[transition-state theory on optB88-vdW//r²SCAN+rVV10] bare (100) face of TiN, bis(acetylacetonato)dioxomolybdenum adsorbed, 1.78 nm² cell (remark: not checked against measurements; crowded by its periodic images; the adsorbed molecule has a nearly broken bond): Arrhenius activation energy E_a,des for desorption of the intact molecule, T = 250 °C = 5.01 eV, lg(k_des/s⁻¹), molecular desorption, T = 150 °C = -37.9, lg(k_des/s⁻¹), molecular desorption, T = 250 °C = -26.5, lg(k_des/s⁻¹), molecular desorption, T = 350 °C = -18.7, lg(k_des/s⁻¹), molecular desorption, T = 450 °C = -13.2
[transition-state theory on rev-vdW-DF2//r²SCAN+rVV10] clean W(110), reaction MoO2Cl2 → MoO2Cl* + Cl* at a full inhibitor layer of butanethiol (bound by BuSH → C4H9S* + ½ H2; 6.1 per nm²), 1.48 nm² cell, gas at 10 Pa (remark: not checked against measurements; from a constrained structure, not a true saddle; the adsorbed precursor is ionized, so this holds only at about one per cell; the inhibitors move aside, over an unknown barrier; the top may be a constrained point on the way into the layer; with estimated vibrations): log10(r_net / s⁻¹) per site at 250 °C, competing reactions neglected = -22.6, log10(r_net / s⁻¹) per site at 400 °C, competing reactions neglected = -17.7, log10(r_net / s⁻¹) per site at 550 °C, competing reactions neglected = -14.5